First-principles data

When a Ga atom (bonded to 5 O at 1.83 to 2.03 Å) in InGaZnO4 quenched into the amorphous state at 270 K ps⁻¹ (defect-free, quenched sample 1) is calculated with HSE06 on r2SCAN geometries (remark: such values missed their lab check; a learned potential made the glass), the NQCC C_Q for Ga-71 is -10.0 MHz.
When a Ga atom (bonded to 5 O at 1.84 to 2.07 Å) in amorphous Ga2O3 (defect-free, quenched sample 3) is calculated with r²SCAN (remark: such values missed their lab check; a learned potential made the glass), the NQCC C_Q for Ga-71 is -20.0 MHz and the ηQ is 0.75.